r2SCAN gives the (110) surface of monoclinic PtNiSb4 (P2/m) (12.6 Å thick film) an electronic density of states near the Fermi level (within about 0.2 eV) of 0.278 states/eV per atom.
PBEsol gives monoclinic YNiZn3 (P2_1/m) a volume per atom of 16.3 Å3/atom.
r2SCAN predicts that orthorhombic ordered Ba1.5Sr0.5Bi2O5 (Pmc2_1) has a ΔEf of -2.13 eV per atom.
PBEsol gives the (010) surface of triclinic CsVSSe2 (P-1) (13.1 Å thick film) an electronic density of states near the Fermi level (within about 0.2 eV) of 0.424 states/eV per atom, a largest atomic spin magnetic moment of 0.000 Bohr magnetons and a spin polarisation of the electronic states near the Fermi level of -20.10 %.
PBEsol gives GaSiO3 (P-31m) a volume per atom of 11.5 Å3/atom.
HSEsol predicts that the (100) surface of orthorhombic V2WCr3 (Cmmm) (4.1 Å thick film) has a work function φ of 4.81 eV.
LDA gives the (100) surface of orthorhombic PdAl3 (Pnma) (13.4 Å thick film) (remark: doubtful: it includes the strain energy of another functional's geometry) a γ_surf of 1.74 J/m2.
HISS predicts that a sulfur atom occupying an oxygen lattice site in rhombohedral Sr2CuO2Cl (R-3m) (1-in-8 replacement) has a computed maximum gap around the Fermi energy of 4.662 eV and a computed electronic gap between occupied and empty levels of 4.662 eV.
HISS predicts that the (10-10) surface of Cs2SnHgBr6 (R-3) (9.2 Å film) (remark: doubtful: the cells may differ in a second way, such as a distortion that only some of them made, so their differences needn't come from the stated change) has a computed Eg of 3.39 eV.
LAK predicts that beta-PtO2 (remark: doubtful: it includes the strain energy of another functional's geometry) has a ΔEf of -0.75 eV per atom. In the lab, PtO2 (phase not stated) shows a formation enthalpy of -133.3 kJ/mol.
optPBE-vdW gives Ta substituting for Sc in ScAgGa (P63/mmc) (1 in 12) (remark: doubtful: it includes the strain energy of another functional's geometry) a substitution energy of 1.51 eV.
r²SCAN-L gives Ca2Pt3PdGe4 (P-4m2) an electronic density of states near the Fermi level (within about 0.4 eV) of 0.454 states/eV per atom.
r²SCAN+SOC predicts that a neutral missing rhodium atom in tetragonal YbRhIn5 (P4/mmm) (28-site supercell) (remark: doubtful: the average over energy may be far from the value at the Fermi level itself, and can even change the other way) has an electronic density of states near the Fermi level (within about 0.4 eV) of 1.429 states/eV per atom.
PET-OMat-S (machine-learned potential) predicts that a lead atom occupying an arsenic lattice site in luzonite Cu3AsS4 (1-in-4 replacement) has a substitution energy of -0.07 eV.
HSE06 gives the (11-20) surface of hexagonal MnNiSn (P6_3/mmc) (4.3 Å thick film) a computed Eg of 0.00 eV.
r2SCAN predicts that a carbon atom occupying a nitrogen lattice site (next to 5 Hf and 1 Ti) in monoclinic Hf2TiN3 (P2_1/m) (1-in-12 replacement) has a lattice constant a of 5.454 Å, a length of lattice vector b of 3.156 Å, a unit-cell parameter c of 7.699 Å, a ⟨d⟩ from the doped site to its 6 NNs of 2.226 Å and a relative change in mean atomic volume of 0.616 %.